DFT results

r2SCAN gives cubic TiW3C3 [Pm-3m] a bulk modulus of 343 GPa. r2SCAN gives W6Fe7 μ phase a largest atomic moment of 2.63 μB, a magnetisation of 0.00 T, a size of the spin polarisation at Fermi level of 0.00 % and a lead of parallel spins over the best other order of -10 meV per magnetic atom.